Computed values

tetragonal NbMoRh2Al4 (P-4m2) / r2SCAN / D_calc 6.972 g/cm3 / average nearest-neighbor distance ⟨dNN⟩ 2.671 Å / lattice constant a 3.770 Å / c-axis lattice parameter 8.423 Å / mean Rh-site bond distance (CN = 12) 2.778 Å
monoclinic CsRbMg3SiAs4 (P2) / r2SCAN / D_calc 3.678 g/cm3 / average nearest-neighbor distance ⟨dNN⟩ 2.757 Å / lattice constant a 6.121 Å / lattice parameter b 6.115 Å / c-axis lattice parameter 8.011 Å / ∠(a, c) of the conventional cell 111.3 degrees
cubic NbRu2Al (Fm-3m), +1% biaxial strain parallel to (001) / r2SCAN / D_calc 9.056 g/cm3 / average nearest-neighbor distance ⟨dNN⟩ 2.677 Å / d_min(Ru–first shell) 2.677 Å / largest Ru–ligand distance in the first coordination shell 2.677 Å / strain component in the direction normal to (001) -0.660 %
monoclinic Sr3CaPt4Ga2 (C2) / r2SCAN / D_calc 8.797 g/cm3 / average nearest-neighbor distance ⟨dNN⟩ 2.789 Å / lattice constant a 7.162 Å / lattice parameter b 9.397 Å / c-axis lattice parameter 7.161 Å / ∠(a, c) of the conventional cell 106.7 degrees
Mo4VRu (P4/mmm) / r2SCAN / D_calc 9.923 g/cm3 / average nearest-neighbor distance ⟨dNN⟩ 2.674 Å / lattice constant a 3.097 Å / c-axis lattice parameter 9.351 Å / mean Mo-site bond distance (CN = 14) 2.864 Å
orthorhombic Al3NP2 (Imm2) / PBEsol / D_calc 2.642 g/cm3 / average nearest-neighbor distance ⟨dNN⟩ 2.065 Å / lattice constant a 3.590 Å / lattice parameter b 10.92 Å / c-axis lattice parameter 5.031 Å / first-shell ⟨d⟩ at the Al site 1.969 Å
HfZrMn4 (F-43m), -0.5% uniaxial strain along [110] / PBEsol / D_calc 9.886 g/cm3 / average nearest-neighbor distance ⟨dNN⟩ 2.573 Å / d_min(Zr–first shell) 2.854 Å / largest Zr–ligand distance in the first coordination shell 2.993 Å / average transverse strain 0.191 %
orthorhombic Hf2PbGeO8 (Cmmm) / r2SCAN / D_calc 8.786 g/cm3 / average nearest-neighbor distance ⟨dNN⟩ 1.989 Å / lattice constant a 6.727 Å / lattice parameter b 6.747 Å / c-axis lattice parameter 6.369 Å / mean Pb-site bond distance (CN = 6) 2.166 Å
monoclinic W3TaN4 (Pm) / r2SCAN / D_calc 13.61 g/cm3 / average nearest-neighbor distance ⟨dNN⟩ 1.977 Å / lattice constant a 5.132 Å / lattice parameter b 2.996 Å / c-axis lattice parameter 6.256 Å / ∠(a, c) of the conventional cell 90.49 degrees
La2PtRhP2 (P-6m2) / r2SCAN / D_calc 8.435 g/cm3 / average nearest-neighbor distance ⟨dNN⟩ 2.656 Å / lattice constant a 4.172 Å / c-axis lattice parameter 8.327 Å / mean Rh-site bond distance (CN = 3) 2.409 Å
cubic TaCu2In (Fm-3m), +3% biaxial strain parallel to (110) / r2SCAN / D_calc 11.17 g/cm3 / average nearest-neighbor distance ⟨dNN⟩ 2.681 Å / d_min(Cu–first shell) 2.679 Å / largest Cu–ligand distance in the first coordination shell 2.790 Å / strain component in the direction normal to (110) -2.854 %
tetragonal BePbZnCdS4 (I-4) / HSE06 / D_calc 4.873 g/cm3 / average nearest-neighbor distance ⟨dNN⟩ 2.296 Å / lattice constant a 5.936 Å / c-axis lattice parameter 10.10 Å / average distance from Zn to its 4 nearest neighbors 2.374 Å / average distance from Cd to its 4 nearest neighbors 2.571 Å
monoclinic Li2HgSiS3Se (Cm) / HSE06 / D_calc 4.053 g/cm3 / average nearest-neighbor distance ⟨dNN⟩ 2.275 Å / lattice constant a 7.886 Å / lattice parameter b 7.806 Å / c-axis lattice parameter 6.780 Å / ∠(a, c) of the conventional cell 124.9 degrees
cubic HfZn3 (Pm-3m) / PBEsol / D_calc 9.947 g/cm3 / average nearest-neighbor distance ⟨dNN⟩ 2.807 Å / lattice constant a 3.969 Å / mean Hf-site bond distance (CN = 12) 2.807 Å
rhombohedral Nb2GaP (R-3m) / r2SCAN / D_calc 6.960 g/cm3 / average nearest-neighbor distance ⟨dNN⟩ 2.513 Å / lattice constant a 3.557 Å / c-axis lattice parameter 18.71 Å / mean Nb-site bond distance (CN = 6) 2.586 Å
cubic ZrTaZn4 (F-43m) / r2SCAN / D_calc 9.529 g/cm3 / average nearest-neighbor distance ⟨dNN⟩ 2.683 Å / lattice constant a 7.192 Å / mean Ta-site bond distance (CN = 16) 3.014 Å